Simulation summary

Ni1 O4 V1 (C2/c); HSE06; calculated least direct gap 2.04 eV
In2 Si1 Te1 (I-42d); r2SCAN+rVV10; volume 31.5 Å³ per atom
Fe5 Ge2 (C2/m); r2SCAN; volume 12.5 Å³ per atom
HfSiO4 (I41/amd); r2SCAN; density 6.95 g/cm³; energy above competing phases -40 meV/atom; cohesive energy 7.18 eV/atom [measured: density = 7 g/cm³ (hafnon, zircon type)]
Mo2 O4 Sr1 (I4_1/amd); r2SCAN+U; shear modulus 18 GPa; Young's modulus 51 GPa
Fe4 Ni1(2 3 1) (I4/m); r2SCAN; work function 4.29 eV
Ba10Gd4YCu15O35 (Pmmm); r2SCAN; bulk modulus 127 GPa
RbCuZrS3 (Cmcm); r2SCANh; formation energy -1.53 eV per atom